First-principles data

Ga$_7$AlN$_5$As$_3$ (P3m1) (-1.5% biaxial strain parallel to (0001)) was studied in PBEsol, where its lattice parameter a equals 6.857 angstrom, its c equals 5.760 angstrom, its theoretical density equals 5.734 g/cm³, its average nearest-neighbor distance ⟨d$_{NN}$⟩ equals 2.032 angstrom, its smallest first-neighbour distance of aluminum equals 2.018 angstrom and its maximum distance from Al to its first-shell neighbors equals 2.034 angstrom.
Within PBEsol, Hf$_3$Au$_6$Zn$_2$Ga (Immm) is found to have a frequency of the lowest Γ-point optical mode (negative values denote imaginary frequencies) of 20.57 cm^-1.
Within MACE-MPA-0 (machine-learned potential), Sc$_6$As$_2$PSb$_3$ (C2/m) is found to have an average volume per atom of 22.6 A^3/atom.
Within HSE06+D3(BJ), ZrSn$_2$S$_4$Se$_2$ (P3m1) (+1.5% [11$\bar{2}$0] uniaxial strain) is found to have a frequency of the lowest Γ-point optical mode (negative values denote imaginary frequencies) of 26.85 cm^-1.
MgZnCdHgSe$_4$ (I$\bar{4}$) was studied in LDA, where its formation energy from the elements equals -0.64 eV/atom.
Within HSE06+D3(BJ), In$_4$Se$_3$S (R3m) is found to have a frequency of the lowest Γ-point optical mode (negative values denote imaginary frequencies) of 22.92 cm^-1.
Ti$_6$CSb$_2$ (P$\bar{6}$2m) was studied in vdW-DF-C09 (remark: doubtful: it includes the strain energy of another functional's geometry), where its formation energy from the elements equals -0.52 eV/atom.
InAl$_3$P$_4$ (Pmm2) was studied in r²SCAN, where its highest Γ-point phonon frequency of the simulation cell equals 443.4 cm^-1.